Si-H-terminated α-cristobalite SiO2(101) (4.9 groups/nm²), MoCl5 adsorbed, supercell area of 1.63 nm² | optB88-vdW//r²SCAN+rVV10 (remark: not checked against measurements) | molecular E_ads, negative for exothermic adsorption -0.60 eV